DFT results

RbSnBi [P63mc] | SevenNet-0 (machine-learned potential) | lowest zone-centre optic mode frequency (negative when imaginary): 17.32 cm⁻¹
monoclinic ordered LuTa₀.₅Nb₀.₅O₄ [P2] | SevenNet-0 (machine-learned potential) (remark: doubtful: it relaxed to a cell whose proportions differ from the given one's by over 8%) | lowest zone-centre optic mode frequency (negative when imaginary): 83.84 cm⁻¹